DFT results

Calculations on an O atom (bonded to 4 Zn; 2.67 Å from the defect) at an O vacancy holding one H (charge +1; as H on metal; the missing O was bonded to 2 In and 2 Zn; nearest metals Zn at 1.8 Å, In at 2.2 Å, In at 2.4 Å, Zn at 2.6 Å and Zn at 3.0 Å) in amorphous In-Zn oxide (In:Zn = 1:3) with LAK on r2SCAN geometries (remark: such values missed their lab check; a learned potential made the glass) yield a quadrupole coupling C_Q of ¹⁷O of -2.57 MHz.

Calculations on an O atom (bonded to 1 In and 3 Zn at 1.97 to 2.11 Å) in amorphous In-Ga-Zn oxide (In:Ga:Zn = 5:1:6) (defect-free, quenched sample 1) with LAK on r2SCAN geometries (remark: such values missed their lab check; a learned potential made the glass) yield a quadrupole coupling C_Q of ¹⁷O of 2.10 MHz.

With r2SCAN, we obtain for an O atom (bonded to 2 In and 1 Zn; to 2 In and 2 Zn without the defect; 3.81 Å from the defect) at an O vacancy (charge +2; the missing O was bonded to 3 In and 1 Zn; nearest metals Zn at 1.9 Å, In at 2.3 Å, In at 2.6 Å, In at 2.7 Å and In at 3.2 Å) in amorphous In-Zn mixed oxide with a molar In-to-Zn ratio of 2:1 (remark: such values missed their lab check; a learned potential made the glass) a quadrupole coupling C_Q of ¹⁷O of 3.75 MHz and a field-gradient asymmetry η of 0.52.

Calculations on an O atom (bonded to 1 In, 1 Ga and 1 Zn; 2.78 Å from the defect) at interstitial H (charge -1; as a hydroxyl; nearest metals Zn at 2.3 Å, Ga at 2.3 Å, Zn at 2.6 Å, Zn at 2.7 Å and In at 2.7 Å) in amorphous In-Ga-Zn oxide (In:Ga:Zn = 4:2:3) with HSE06 on r2SCAN geometries (remark: such values missed their lab check; a learned potential made the glass; metals trap two of the electrons, and in HSE06 such forms are almost never as stable as charge +1) yield a quadrupole coupling C_Q of ¹⁷O of 5.07 MHz.

With r2SCAN, we obtain for an O atom (bonded to 1 In and 3 Zn; 3.08 Å from the defect) at an O vacancy (charge 0; the missing O was bonded to 1 In, 1 Ga and 1 Zn; nearest metals Ga at 1.4 Å, Zn at 1.8 Å, In at 2.2 Å, Zn at 3.0 Å and In at 3.5 Å) in reduced-density amorphous InGaZnO4 (ρ = 5.24 g cm⁻³) (remark: such values missed their lab check; a learned potential made the glass) a quadrupole coupling C_Q of ¹⁷O of 2.35 MHz and a field-gradient asymmetry η of 0.70.

With HSE06 on r2SCAN geometries, we obtain for an O atom (bonded to 1 In, 1 Ga and 1 Zn at 1.84 to 2.12 Å) (the lower in coupling of 2 such) in amorphous In-Ga-Zn oxide (In:Ga:Zn = 2:1:1) (defect-free, quenched sample 5) (remark: such values missed their lab check; a learned potential made the glass) a quadrupole coupling C_Q of ¹⁷O of 5.08 MHz.

With r2SCAN, we obtain for an O atom (bonded to 3 Zn; 2.81 Å from the defect) at an O vacancy holding two H (charge 0; as two H on metals; the missing O was bonded to 4 In; nearest metals In at 2.3 Å, In at 2.6 Å, In at 2.6 Å, In at 2.8 Å and Zn at 3.0 Å) in amorphous In-Zn oxide (In:Zn = 1:2) (remark: such values missed their lab check; a learned potential made the glass) a quadrupole coupling C_Q of ¹⁷O of 3.60 MHz and a field-gradient asymmetry η of 0.04.

With LAK on r2SCAN geometries, we obtain for an O atom (bonded to 3 In and 1 Zn at 1.96 to 2.36 Å) in amorphous 2:1:2 indium-gallium-zinc oxide (defect-free, quenched sample 1) (remark: such values missed their lab check; a learned potential made the glass) a quadrupole coupling C_Q of ¹⁷O of 3.03 MHz.

Calculations on an O atom (bonded to 3 In and 1 Ga; 3.43 Å from the defect) at an O vacancy (charge 0; the missing O was bonded to 2 In, 1 Ga and 1 Zn; nearest metals Ga at 1.7 Å, Zn at 1.7 Å, In at 2.5 Å, In at 3.0 Å and Ga at 3.5 Å) in amorphous 5:1:3 indium-gallium-zinc oxide with LAK on r2SCAN geometries (remark: such values missed their lab check; a learned potential made the glass) yield a quadrupole coupling C_Q of ¹⁷O of 2.13 MHz.

With r2SCAN, we obtain for an O atom (bonded to 4 In; 3.28 Å from the defect) at an O vacancy (charge 0; the missing O was bonded to 2 In and 1 Ga; nearest metals Ga at 1.6 Å, In at 2.0 Å, In at 2.2 Å, Ga at 3.0 Å and In at 3.5 Å) in amorphous In-Ga mixed oxide with a molar In-to-Ga ratio of 3:1 (remark: such values missed their lab check; a learned potential made the glass; the sign means little, as η is near 1) a quadrupole coupling C_Q of ¹⁷O of -1.74 MHz and a field-gradient asymmetry η of 0.91.

Calculations on an O atom (bonded to 3 Ga; 1.55 Å from the defect) at interstitial H (charge +1; as a hydroxyl; nearest metals In at 2.4 Å, Ga at 2.5 Å, Ga at 2.6 Å, Ga at 2.8 Å and Ga at 3.0 Å) in amorphous 1:4:1 indium-gallium-zinc oxide with LAK on r2SCAN geometries (remark: such values missed their lab check; a learned potential made the glass) yield a quadrupole coupling C_Q of ¹⁷O of -3.37 MHz.

Calculations on an O atom (bonded to 2 In and 1 Ga at 1.84 to 2.17 Å) in amorphous 3:1:1 indium-gallium-zinc oxide (defect-free, quenched sample 4) with r2SCAN (remark: such values missed their lab check; a learned potential made the glass; the sign means little, as η is near 1) yield a quadrupole coupling C_Q of ¹⁷O of -2.64 MHz and a field-gradient asymmetry η of 0.97.